Computed values

gadolinium molybdate (Gd2Mo3O12) (#32); r2SCAN; ρ_calc: 4.53 g/cm3; signed distance to the hull of all other phases (positive above): 9 meV per atom; cohesive energy: 6.16 eV per atom; vs expt.: Gd2Mo3O12 (phase not stated): density 4.58 g/cm³ (single crystal)
(H3O)3(N2O5)(NO3)3 (P1); HSE06; computed band gap: 5.0 eV
(1 5 1) B3TiV surface (#63); PBEsol; E_vac − E_F: 4.3 eV
Hf15O48Sr16Th (#2); r2SCAN0; formation energy from the elements: -3.7 eV per atom
AlGa11O18 (#8); r2SCAN+rVV10; formation energy from the elements: -2.2 eV per atom
Al6CdGa3Hg3Ir8Pd3 (#25); r2SCAN; V/N: 15 Å3/atom
Cs20BiAs3S16F8 (Amm2); HSEsol; net spin moment: 0.0 μ_B/atom
As6HgSi3Zn2 (#24); r2SCAN; shear modulus of elasticity: 43 GPa; E-modulus: 109 GPa
C3CuNb4Sb (#156); r2SCAN; V/N: 14 Å3/atom
Li4Mg3Zn9In4S20 (P1), (-221) surface; r2SCAN+rVV10; E_surf: 0.7 J m⁻²
(1 1 0) BeHgTe6Zn4 surface (#113); r2SCAN+rVV10; E_surf: 0.4 J m⁻²
(0 0 1) O2Sb5Tl13 surface (#2); RPBE (remark: relaxed again to a c axis 12% longer than its try's); RPBE adsorption energy of H: 0.63 eV; ΔE_OH* (RPBE): 0.48 eV; ΔE_H* − ΔE_OH* from RPBE: 0.16 eV